First-principles data

Si/Sn co-substituted Pca2₁ HfO₂ (Si on 3.12% of cation sites, Sn on 3.12% of cation sites) (zero pressure, single Hf₃₀SiSnO₆₄ SQS realization, uniform (no nucleation or domain walls) switching via Pbcm with through-plane O displacement past the cations) was studied in r2SCAN+rVV10 (remark: not checked against measurements), where its energy barrier for polarization reversal equals 179.9 meV per formula unit, its relative energy of the reversed state (initial state = 0, dopants not redistributed) equals 1.6 meV per formula unit and its spontaneous polarization P_s (half the switched charge along c) equals 74.4 μC/cm².

Within HSE06 on r2SCAN+rVV10 geometries, Hf₀.₅Zr₀.₅O₂ in space group Pca2₁ (No. 29) ((011) epitaxial film, biaxial strain of -1%, alloy modelled by one Hf₁₆Zr₁₆O₆₄ SQS, spatially uniform switching where the spacer layers turn polar and the polar layers turn into spacers) (remark: not checked against measurements) is found to have an energy barrier for polarization reversal of 55.6 meV per formula unit.